DFT results

formula	case	method	remark	isotropic ⁶⁷Zn hyperfine coupling [MHz]	principal ⁶⁷Zn hyperfine value (smallest in size) [MHz]	principal ⁶⁷Zn hyperfine value (middle in size) [MHz]	principal ⁶⁷Zn hyperfine value (largest in size) [MHz]
low-density a-InGaZnO$_4$ model with ρ = 5.24 g·cm⁻³	Zn atom (neighbours O at 1.89, 1.90, 1.98 and 2.25 Å; nearest metal Ga at 2.70 Å; 4.62 Å from the defect) at an O vacancy (charge +1; the missing O was bonded to 1 In, 1 Ga and 1 Zn; nearest metals Ga at 1.5 Å, Zn at 2.0 Å, In at 2.4 Å, Zn at 3.0 Å and In at 3.6 Å)	r²SCAN	not checked against measurements; a learned potential made the glass; the isotropic part lacks core polarization; this form is never the stable one in HSE06	23.5	22.3	22.9	25.5